Computed values

Compound	Space group	System	Functional	Remark	Result
TiAgF₆	#2	neutral Ag vacancy (V_Ag), supercell of 32 atoms	r2SCAN+D3(BJ)-ATM	-	calculated largest spacing between adjacent energy levels near the Fermi level 2.805 eV; calculated E_LUMO − E_HOMO 0.000 eV
ErH₂O₂Cl	#11	Lu atom occupying an Er lattice site (Lu_Er), site fraction 1/4	hybrid DFT (HSE06)	-	calculated largest spacing between adjacent energy levels near the Fermi level 5.663 eV; calculated E_LUMO − E_HOMO 5.663 eV; total spin moment ms of the cell 9 Bohr magnetons; largest on-site spin moment 2.960 Bohr magnetons
ordered Ga₀.₅Al₀.₅As	#164	Zn atom occupying a Ga lattice site (Zn_Ga), site fraction 1/9	r2SCAN+SOC	doubtful: it includes the strain energy of another functional's geometry	substitution energy 0.13 eV
NaAlPb2O6	R3	-	hybrid DFT (HSE06)	-	calculated largest spacing between adjacent energy levels near the Fermi level 1.729 eV; calculated E_LUMO − E_HOMO 1.729 eV
Cd₂GeSe₄	#82	neutral antisite Cd on the Ge sublattice (Cd_Ge), 35 atoms per supercell, pure elements as reference	DFT (LDA)	doubtful: it includes the strain energy of another functional's geometry	ΔEf 1.62 eV
SrMg₂Zn₂In₂	#166	-	r2SCAN+SOC	-	electronic DOS in a window of about ±0.4 eV centered on the Fermi energy 0.281 states/eV per atom
Fe₃Co₂Pt₄	#12	-	BEEF-vdW	-	total magnetic moment per atom 1.51 μB per atom
Mg2Pd3Sb	P-3m1	(10-10) surface, 3.9 Å film	DFT (LDA)	-	E_vac − EF 3.94 eV
Cd₆SSe₅	#157	(10-10) face, d_slab = 6.4 Å	HSE12s	-	calculated direct band gap 2.692 eV
Au₂Sb	#194	(0001) face, d_slab = 8.6 Å	hybrid DFT (HSE06)	-	electronic DOS in a window of about ±0.2 eV centered on the Fermi energy 0.300 states/eV per atom
Fe₅Al₈	#217	Mn atom occupying an Al lattice site (Mn_Al) (12-fold site), site fraction 1/16	HSE12	doubtful	total spin moment ms of the cell 24.32 Bohr magnetons
Zr₂AuAg	#99	-	DFT-PBEsol	-	volume per atom 19.3 Å3/atom